Computed values

Formula & Space group & Case & lab value & Functional & Remark & Result \\
\hline
SnPbSTe & R3m & neutral vacant tin site (Va_Sn), pure-element reservoirs, 28-atom supercell & - & PET-OMAD-S (machine-learned potential) & - & E_form 0.96 eV \\
FeAl & Pm-3m & - & a = 2.909 Å (CsCl type) & DFT-PBE & - & a 2.883 Å \\
GeSi2 & Cm & arsenic incorporated on the silicon sublattice (As_Si) (site 8 of 8), 1 in every 16 substituted & - & DFT-r2SCAN & doubtful: it includes the strain energy of another functional's geometry & ΔE_sub 0.50 eV \\
orthorhombic PtSi & Pnma & neutral interstitial oxygen atom (O_i), calculated in a cell of 32 atoms & - & DFT-PBEsol & - & DOS near EF (about ±0.4 eV) 0.214 states/eV per atom \\
TaN & - & (10-10) surface slab, approximately 8 Å thick & - & DFT-r2SCAN & - & DOS near EF (about ±0.2 eV) 0.380 states/eV per atom \\
CoFe5Mn2 & C2/m & - & - & MEAM (force field) & - & mean atomic volume 11.8 Å^3/atom \\
Mo2TaB6 & P6/mmm & - & - & DFT-PBEsol & - & DOS near EF (about ±0.4 eV) 0.447 states/eV per atom \\
BiK3S4 & Cmc21 & - & - & PET-OMat-S+D3(BJ) (machine-learned potential) & - & E_f -0.88 eV/atom \\
ordered Sn1.5Si1.5N4 & Pm & - & - & DFT (LDA) & - & E_f -0.71 eV/atom \\
TaNbN2 & Amm2 & neutral N vacancy, under +3% of biaxial strain in the (11-20) plane, 32-atom cell & - & DFT-PBE & - & mean radial shift ⟨Δr⟩ of the defect's first neighbours (negative if inward) 0.008 Å; maximum change in position of a host atom 0.057 Å \\
ordered SnS1.5Se0.5 & P3m1 & neutral selenium-on-sulfur antisite (Se_S) (site 3 of 6), pure-element reservoirs, 36-atom supercell & - & revTPSS & doubtful: it includes the strain energy of another functional's geometry & E_form 0.10 eV \\
Si3CGe2 & P3m1 & at a (0001) biaxial strain of +2.25%, indices referred to the ordered structure's axes & - & DFT-PBEsol & - & a 3.724 Å; unit cell dimension c 9.034 Å \\
ordered Al0.5Ga0.5N & P3m1 & (11-20) surface plane, 7.9-Å-thick slab & - & DFT-PBE & - & average nearest-neighbour interatomic distance 1.875 Å; vertical distance between the film's topmost and bottommost nuclei 6.510 Å; minimum distance between any two atoms 1.784 Å \\
Sn2Pb3S5 & C2/m & (010) surface plane, 5.8-Å-thick slab & - & DFT-r2SCAN & - & E_surf 0.07 J/m2 \\
VHfSi4 & Amm2 & (010) surface plane, 3.6-Å-thick slab & - & DFT-r2SCAN & - & work function φ 4.64 eV \\
AlLiO2 & P41212 & (001) surface plane, 4.7-Å-thick slab & - & revTPSS & - & electron affinity (EA) 2.36 eV \\
CoCu & P-3m1 & (10-10) surface, 6.5 Å film & - & RPBE & - & net magnetic moment μ 0.85 μB/atom \\
trirutile ZnSb2O6 & - & (001) surface plane, 18.7-Å-thick slab & - & PBE+D3 & doubtful: it includes the strain energy of another functional's geometry & E_surf 1.96 J/m2 \\
ZrSe2 & - & two-dimensional (2D) nanosheet & - & DFT-PBEsol & - & ionization energy 5.69 eV \\
ilmenite NaSbO3 & - & (11-20) surface plane, 8.0-Å-thick slab & - & DFT-PBEsol & - & electron affinity (EA) 4.93 eV \\
4H-Ge & - & neutral native germanium interstitial (Ge_i), calculated in a cell of 32 atoms & - & DFT-PBE & doubtful: the moment doesn't fit the electron count, so bands are partly filled on this k-mesh & total spin magnetic moment of the cell 0.662 μ_B; maximum site-projected spin moment 0.053 μ_B \\
orthorhombic TiCaO3 & - & (001) surface plane, 10.7-Å-thick slab & - & DFT-PBE & - & electron affinity (EA) 3.33 eV \\
SnBi2Te4 & - & sheet & - & DFT-r2SCAN & - & electron affinity (EA) 4.17 eV \\
α-Ta5Si3 & I4/mcm & - & - & DFT-PBEsol & - & DOS near EF (about ±0.4 eV) 0.364 states/eV per atom \\